First-principles data

LDA predicts that FeCoNi (#156) (biaxially strained by +1.5% in the (0001) plane) has a density of electronic states g(E) within roughly 0.2 eV on either side of the Fermi level of 1.310 states/eV per atom, an average band velocity magnitude at EF of 2.296 10⁵ m/s, a spin polarization near the Fermi level of -70.89 % and a largest on-site spin moment of 2.506 μ_B.

LDA gives WMoS4 (#187) (remark: doubtful: it includes the strain energy of another functional's geometry) a formation enthalpy of -1.06 eV atom⁻¹.

Experiment gives In2O3 (R-3c) a formation enthalpy of -925.92 kJ/mol, or -1.9193 eV/atom (α, 298 K). PBE predicts that corundum-type In2O3 (remark: doubtful: it includes the strain energy of another functional's geometry) has a formation enthalpy of -1.49 eV atom⁻¹.

HSE06@PBE gives a sheet of W2MoS3Se3 (+1.2% uniaxial strain in its plane, at right angles to a shortest lattice vector) (remark: doubtful) a conduction band minimum below the vacuum level of 3.22 eV.